Calculated properties

| Compound | Space group | Functional | Negative of the RPA formation enthalpy per unit volume [kJ/cm³] |
|---|---|---|---|
| Cd4TeSe2S | I-42m | derived from r2SCAN+rVV10 and from the RPA on formation and cohesion (on r2SCAN's orbitals) | 3.78 |
| Cd3ZnSe4 | P-43m | derived from r2SCAN+rVV10 and from the RPA on formation and cohesion (on r2SCAN's orbitals) | 4.59 |